First-principles data

With LAK on r²SCAN geometries, we obtain for an In atom (bonded to 5 O; to 7 O without the defect; 2.70 Å from the defect) at an O vacancy (charge +2; the missing O was bonded to 1 In and 2 Ga; nearest metals Ga at 2.6 Å, In at 2.7 Å, In at 2.9 Å, Ga at 2.9 Å and Ga at 3.5 Å) in a-In-Ga-O (cation ratio In:Ga = 2:1) (remark: such values missed their lab check, which had only other elements; a learned potential made the glass; includes a lasting rearrangement of the glass) a C_Q (e²qQ/h) of ¹¹⁵In of 248 MHz.
With HSE06 on r²SCAN geometries, we obtain for an In atom (bonded to 5 O; to 6 O without the defect; 2.75 Å from the defect) at an O vacancy holding two H (charge 0; as two H on metals; the missing O was bonded to 4 In; nearest metals In at 2.1 Å, In at 2.3 Å, In at 2.4 Å, In at 2.8 Å and Zn at 3.7 Å) in a-In-Zn-O (cation ratio In:Zn = 2:1) (remark: such values missed their lab check, which had only other elements; a learned potential made the glass) a C_Q (e²qQ/h) of ¹¹⁵In of -127 MHz.
Calculations on an In atom (with a share of the trapped electrons; neighbours O at 2.14, 2.19, 2.20 and 2.29 Å; nearest metal Ga at 2.58 Å; 1.57 Å from the defect) at an O vacancy (charge 0; the missing O was bonded to 1 In, 2 Ga and 1 Zn; nearest metals In at 1.6 Å, Ga at 1.6 Å, Ga at 2.7 Å, Zn at 3.1 Å and Ga at 3.2 Å) in In-Ga-Zn oxide (amorphous, 3:2:1 metal atomic ratio) with r²SCAN (remark: such values missed their lab check, which had only other elements; a learned potential made the glass; the structure isn't a minimum in HSE06) yield a C_Q (e²qQ/h) of ¹¹⁵In of -157 MHz and an electric field gradient asymmetry parameter of 0.51.
With HSE06 on r²SCAN geometries, we obtain for an In atom (with a share of the trapped electrons; neighbours O at 2.11, 2.16, 2.34 and 2.53 Å; nearest metal In at 3.01 Å; 1.76 Å from the defect) at an O vacancy (charge 0; the missing O was bonded to 3 In; nearest metals In at 1.8 Å, In at 1.9 Å, In at 2.4 Å, Zn at 3.0 Å and In at 3.8 Å) in a-In-Zn-O (cation ratio In:Zn = 5:1) (remark: such values missed their lab check, which had only other elements; a learned potential made the glass; the sign means little, as η is near 1) a C_Q (e²qQ/h) of ¹¹⁵In of -314 MHz and an electric field gradient asymmetry parameter of 0.89.
Calculations on an In atom (bonded to 6 O; to 5 O without the defect; 2.96 Å from the defect) at interstitial H (charge -1; as a hydroxyl; nearest metals Ga at 2.5 Å, In at 2.7 Å, In at 2.8 Å, In at 3.0 Å and Ga at 3.0 Å) in In-Ga-Zn oxide (amorphous, 2:3:1 metal atomic ratio) with LAK on r²SCAN geometries (remark: such values missed their lab check, which had only other elements; a learned potential made the glass; it may ionize in a larger cell; metals trap two of the electrons, and in HSE06 such forms are almost never as stable as charge +1; the sign means little, as η is near 1) yield a C_Q (e²qQ/h) of ¹¹⁵In of -159 MHz.
With r²SCAN, we obtain for an In atom (bonded to 5 O; 3.96 Å from the defect) at an O vacancy (charge 0; the missing O was bonded to 3 In and 1 Zn; nearest metals In at 2.1 Å, In at 2.1 Å, Zn at 2.6 Å, In at 2.9 Å and Zn at 3.7 Å) in In-Ga-Zn oxide (amorphous, 10:1:1 metal atomic ratio) (remark: such values missed their lab check, which had only other elements; a learned potential made the glass) a C_Q (e²qQ/h) of ¹¹⁵In of 198 MHz and an electric field gradient asymmetry parameter of 0.79.
Calculations on an In atom (bonded to 6 O; 3.55 Å from the defect) at an O vacancy with one H 2.4 Å away (charge -1; as H on metal; the missing O was bonded to 1 In and 2 Zn; the metals nearest to the vacant site are Zn at 1.5 Å, Zn at 1.6 Å, In at 2.4 Å, Zn at 2.8 Å and Zn at 2.9 Å) in amorphous In-Ga-Zn oxide (In:Ga:Zn = 5:1:6) with LAK on r²SCAN geometries (remark: such values missed their lab check, which had only other elements; a learned potential made the glass; it may ionize in a larger cell; metals trap two of the electrons, and in HSE06 such forms are almost never as stable as charge +1) yield a C_Q (e²qQ/h) of ¹¹⁵In of -124 MHz.